Calculated properties

At the r2SCAN+rVV10 level, Ba6SrZr(BO3)6 (R-3) shows a density ρ of 4.89 g/cm^3, an energy relative to competing phases of -8 meV/atom and a crystal binding energy relative to isolated atoms of 6.60 eV/atom.

At the r2SCAN+U level, KGdW2O8 (C2/c) shows a formation energy of a surface O vacancy of 4.56 eV.